Calculated properties

r²SCAN gives K6BeMoO4F6 (space group R3m, rhombohedral) a ΔEf of -2.8 eV atom⁻¹.
r²SCAN gives Be4Co3S7 (space group R3m) a MCIA on the nickel (001) substrate for mismatch up to 2% of 73 Å².
r²SCAN gives CuCo2O4 (space group I41/amd) a ΔEf of -1.2 eV atom⁻¹.
r²SCAN predicts that HfOsP (space group P-62m, hexagonal) has a volume per atom of 15 Å³/atom.
r²SCAN gives cubic BaFeO3 a calculated Eg of 0.0 eV.
r²SCAN+U fit to orders, mean field gives iron trifluoride (space group R32, rhombohedral) (transition: Néel) a MFA antiferromagnetic transition temperature T_N by energy-mapping analysis of 477 K.
r²SCAN predicts that RaFe2As2 (space group I4/mmm) has a misfit strain for the best symmetry-preserving match to Fe(001) of 0.7 %, a MCIA on the iron (001) substrate for mismatch up to 2% of 16 Å² and a misfit strain for the best simple lattice match to Fe(001) of 0.7 %.
r²SCAN gives La2Mn2O3Se2 (space group I4/mmm, tetragonal) a net magnetization of 0.0 μB/atom.
r²SCAN+U gives Fe2Sc3F15 (space group P4/mmm, tetragonal) a volume per atom of 16 Å³/atom.
r²SCAN predicts that Lu3Zn2P3O2 (space group P3m1, trigonal) has a ΔEf of -1.9 eV atom⁻¹.
r²SCAN gives MnFeO2 (space group Cc) a net magnetization of 0.2 μB/atom.
r²SCAN gives Ba2InO3Br (space group P4/nmm, tetragonal) a lattice mismatch strain with Ge(001) for the best simple match that retains symmetry of 5.9 %.
r²SCAN gives Heusler Co2MnSb (space group Fm-3m) a ΔEf of -0.2 eV atom⁻¹.
r²SCAN gives CeNiP (space group P63/mmc, hexagonal) a ΔEf of -1.3 eV atom⁻¹.
HSE gives NdZnPO (space group R-3m, rhombohedral) (remark: 4f levels left out) a calculated smallest valence-to-conduction band separation at the same k-point of 1.94 eV.
GGA-PBE predicts that CaMn2Si2 (space group I4/mmm, tetragonal) has a maximum local moment m_max of 1.99 μB, a saturation magnetization of 0.00 T, a spin polarization ratio at the Fermi energy (absolute value) of 0.0 % and an energetic preference for ferromagnetism over the lowest-lying alternative ordering of -17 meV per magnetic atom.